Computed values

According to HSE06 on r2SCAN geometries, a Ga atom (bonded to 5 O; 3.65 Å from the defect) at an O vacancy holding one H (charge -1; as H on metal; the missing O was bonded to 2 In and 2 Zn; nearest metals In at 1.7 Å, Zn at 1.8 Å, In at 2.1 Å, Zn at 2.3 Å and Ga at 3.4 Å) in a-InGaZnO4 (low density, 5.24 g/cc) (remark: such values missed their lab check; a learned potential made the glass; it may ionize in a larger cell; metals trap two of the electrons, and in HSE06 such forms are almost never as stable as charge +1) has a ⁷¹Ga quadrupolar coupling constant C_Q of 21.0 MHz.